First-principles data

formula	space group	case	functional	remark	result	lab value
hexagonal Sc	P63/mmc, #194	(10-11) surface, 17.6 Å thick slab, relaxed (1×1) surface, cleaved between atomic layers 2.10 Å apart	r²SCAN	a lower, probably false magnetic state was set aside	work function 3.41 eV	Sc (phase not stated): work function = 3.5 eV (polycrystal, preferred literature value)
hexagonal Ti	P63/mmc, #194	(11-20) surface, 16.1 Å thick slab, relaxed (1×1) surface, cleaved between atomic layers 1.47 Å apart	r²SCAN	a lower magnetic state may have been missed; in r2SCAN the structure is unstable, or nearly so, even before it's strained; r2SCAN probably overstates the clean faces' magnetism	work function 3.20 eV	Ti (hcp, P63/mmc): work function = 4.33 eV
Rh	Fm-3m	(11 9 -1) surface, unreconstructed, vicinal to (110)	r2SCAN+rVV10 on rescaled PBEsol geometries	not checked against measurements; run without spin, though a magnetic state lies lower	work function 4.64 eV	-
one layer of pseudomorphic Ru on W(110)	-	-	r2SCAN+rVV10	the slab's magnetism may be an artefact; the clean slab's structure differs between functionals; the added element's arrangement is assumed	work function 4.58 eV	-
cubic TiN	Fm-3m, #225	(112) surface, Ti-terminated (111) terraces with unreconstructed steps, PBEsol-preferred edge termination at μ halfway between the pure-element limits, least-coordinated atom N with 3 neighbours, N-rich by 1.3 atoms per period relative to bulk plus terraces	LDA on rescaled PBEsol geometries	not checked against measurements	work function 4.10 eV	TiN (Fm-3m): work function = 3.74 eV (approximate value)
tetragonal VAl3	I4/mmm, #139	(100) surface, D022 structure, 16.8 Å slab, relaxed in the 1×1 cell, cut between atomic planes 1.87 Å apart, with V and Al outermost on both sides	r²SCAN	r2SCAN probably overstates the clean faces' magnetism	work function 4.55 eV	-
Mo	Im-3m	cleavage through a sheet of Zn on Mo sites in the (100) plane, 2.52 Zn per nm² or 1 per 4 primitive cells of the plane, neutral cell, cut between atomic planes 1.58 Å apart, with Zn on the relaxed surface after cleaving	r²SCAN	r2SCAN probably overstates the clean faces' magnetism	work function (of the face with Zn) 3.73 eV	-
Ni	Fm-3m	(243) surface, unreconstructed, vicinal to (111)	r2SCAN+rVV10 on rescaled PBEsol geometries	not checked against measurements	work function 4.63 eV	Ni (fcc, Fm-3m): work function = 5.15 eV
bare Pd(111)	-	-	r2SCAN+rVV10	-	work function 5.32 eV	-
hexagonal Co	P63/mmc, #194	(10-12) surface, unreconstructed stepped surface, (10-11) terraces with closely spaced top two planes, edge termination second lowest in PBEsol energy, with 7-fold coordinated Co as its least coordinated atom	r2SCAN+rVV10 on rescaled PBEsol geometries	not checked against measurements	work function 4.60 eV	Co (hcp, P63/mmc): work function = 5 eV
trigonal Pd2Al3	P-3m1, #164	(10-10) surface, D513 structure, 18.2 Å slab, cut between atomic planes 1.22 Å apart, with Al outermost on one side and Pd and Al on the other, reconstructed in a cell of 5.16 × 8.43 Å	r²SCAN	-	work function (on the side cut with Al outermost) 4.50 eV; work function (on the side cut with Pd and Al outermost) 4.32 eV	-